According to r2SCAN-D4//ωB97X-D3(BJ), the dissociation of an isolated COBr$_2$ molecule into COBr and Br⁻ upon capture of a free electron (remark: not checked against measurements) has a thermochemical reaction threshold ΔE(0 K) of -0.82 eV.
According to PBE0-D3(BJ)//ωB97X-D3(BJ), the dissociation of an isolated PF$_2$Br molecule into PF$_2$ and Br⁻ upon capture of a free electron (remark: not checked against measurements) has a thermochemical reaction threshold ΔE(0 K) of -0.29 eV.
According to PBE0-D3(BJ)//ωB97X-D3(BJ), the gas-phase electron-impact dissociative ionization e + HCNH → HNC⁺ + H + 2e (parent molecule: iminomethyl radical) (remark: not checked against measurements) has a thermochemical reaction threshold ΔE(0 K) of 13.52 eV.
At the r2SCAN-D4//ωB97X-D3(BJ) level, the H⁻ + CFBr$_2$⁺ ion-pair channel of gas-phase CHFBr$_2$ under electron impact (remark: not checked against measurements) shows a thermochemical reaction threshold ΔE(0 K) of 11.21 eV.
At the CCSD(T)//ωB97X-D3(BJ) level, the gas-phase dissociative electron attachment e⁻ + AlHMeCl → AlHMe + Cl⁻ (remark: not checked against measurements) shows a thermochemical reaction threshold ΔE(0 K) of 1.69 eV.
At the B2GP-PLYP-D3(BJ)//ωB97X-D3(BJ) level, the Br⁻ + IrClBr⁺ ion-pair channel of gas-phase IrClBr$_2$ under electron impact (remark: not checked against measurements; a ground state's spin is unsure) shows a thermochemical reaction threshold ΔE(0 K) of 8.59 eV.
At the B2GP-PLYP-D3(BJ)//ωB97X-D3(BJ) level, the gas-phase dissociative ionization e⁻ + SnPhCl3 → SnPhCl2⁺ + Cl + 2 e⁻ (remark: not checked against measurements) shows a thermochemical reaction threshold ΔE(0 K) of 11.08 eV.
According to ωB97M-V//ωB97X-D3(BJ), dissociative electron capture by gaseous SiH$_2$(NCO) to give SiH(NCO)⁻ and atomic hydrogen (remark: not checked against measurements) has a thermochemical reaction threshold ΔE(0 K) of 1.31 eV.
At the CCSD(T)//ωB97X-D3(BJ) level, the process e⁻ + LaI$_2$(OH) → LaI$_2$⁻ + OH (DEA, gas phase) (remark: not checked against measurements) shows a thermochemical reaction threshold ΔE(0 K) of 3.93 eV.
According to r2SCAN-D4//ωB97X-D3(BJ), the gas-phase ion-pair formation e⁻ + SiH2(OMe2) → SiH2⁻ + Me2O⁺ + e⁻ (remark: not checked against measurements) has a thermochemical reaction threshold ΔE(0 K) of 9.00 eV.
According to B2GP-PLYP-D3(BJ)//ωB97X-D3(BJ), the process e⁻ + GaH(PH$_3$) → GaH⁻ + PH$_3$ (DEA, gas phase) (remark: not checked against measurements) has a thermochemical reaction threshold ΔE(0 K) of 0.19 eV.
At the B2GP-PLYP-D3(BJ)//ωB97X-D3(BJ) level, the gas-phase dissociative ionization e⁻ + Ga(NMe2)2 → Ga(NMe2) + NMe2⁺ + 2 e⁻ (remark: not checked against measurements; a ground state's spin is unsure; the ion is taken intact, though it has a lower isomer) shows a thermochemical reaction threshold ΔE(0 K) of 9.88 eV.
At the B2GP-PLYP-D3(BJ)//ωB97X-D3(BJ) level, the gas-phase dissociative ionization e⁻ + BF3(py) → BF2(py) + F⁺ + 2 e⁻ (py: pyridine) (remark: not checked against measurements) shows a thermochemical reaction threshold ΔE(0 K) of 23.24 eV.
At the B2GP-PLYP-D3(BJ)//ωB97X-D3(BJ) level, the gas-phase dissociative electron attachment e⁻ + CrO3 → CrO2⁻ + O (remark: not checked against measurements; the double hybrid and the other functionals disagree) shows a thermochemical reaction threshold ΔE(0 K) of 3.67 eV.
According to B2GP-PLYP-D3(BJ)//ωB97X-D3(BJ), the Cl⁻ + CBrI⁺ ion-pair channel of gas-phase CClBrI under electron impact (remark: not checked against measurements) has a thermochemical reaction threshold ΔE(0 K) of 7.85 eV.
At the PBE0-D3(BJ)//ωB97X-D3(BJ) level, the gas-phase dissociative ionization e⁻ + Hf(OMe) → Hf⁺ + OCH3 + 2 e⁻ (remark: not checked against measurements; an atom's spin-orbit lowering may be too small) shows a thermochemical reaction threshold ΔE(0 K) of 11.65 eV.
At the CCSD(T)//ωB97X-D3(BJ) level, the gas-phase ion-pair formation e⁻ + AlH(NEt2) → AlH⁻ + NEt2⁺ (rearranged) + e⁻ (remark: not checked against measurements) shows a thermochemical reaction threshold ΔE(0 K) of 7.36 eV.
According to CCSD(T)//ωB97X-D3(BJ), the gas-phase dissociative electron attachment e⁻ + GeMe2(vinyl) → GeMe(vinyl) + CH3⁻ (remark: not checked against measurements) has a thermochemical reaction threshold ΔE(0 K) of 1.95 eV.
At the B2GP-PLYP-D3(BJ)//ωB97X-D3(BJ) level, the CH$_3$CF$_2$⁺ + CF$_3$⁻ channel in the electron-impact ion-pair dissociation of gas-phase CF$_3$CF$_2$CH$_3$ (parent molecule: 1,1,1,2,2-pentafluoropropane) (remark: not checked against measurements) shows a thermochemical reaction threshold ΔE(0 K) of 10.06 eV.
At the ωB97M-V//ωB97X-D3(BJ) level, the gas-phase dissociative electron attachment e⁻ + V(OiPr)3 → V(OiPr)2 + OiPr⁻ (remark: not checked against measurements) shows a thermochemical reaction threshold ΔE(0 K) of 1.78 eV.
At the B2GP-PLYP-D3(BJ)//ωB97X-D3(BJ) level, the gas-phase dissociative ionization e⁻ + Pt(CO)2(NCMe) → Pt(CO)(NCMe) + CO⁺ + 2 e⁻ (NCMe: acetonitrile) (remark: not checked against measurements) shows a thermochemical reaction threshold ΔE(0 K) of 14.72 eV.
According to PBE0-D3(BJ)//ωB97X-D3(BJ), the gas-phase dissociative electron attachment e⁻ + Co(NMe2) → Co⁻ + NMe2 (remark: not checked against measurements; a ground state's spin is unsure; an electronic state is unsure) has a thermochemical reaction threshold ΔE(0 K) of 1.31 eV.
According to ωB97M-V//ωB97X-D3(BJ), the dissociative (e,2e) reaction of gas-phase CH$_2$FCF$_3$ leading to neutral CF$_3$CHF and the H⁺ ion (parent molecule: 1,1,1,2-tetrafluoroethane) has a thermochemical reaction threshold ΔE(0 K) of 17.75 eV.
According to B2GP-PLYP-D3(BJ)//ωB97X-D3(BJ), the gas-phase dissociative ionization e⁻ + BF3(NHMe2) → BF2(NHMe2) + F⁺ + 2 e⁻ (remark: not checked against measurements) has a thermochemical reaction threshold ΔE(0 K) of 24.70 eV.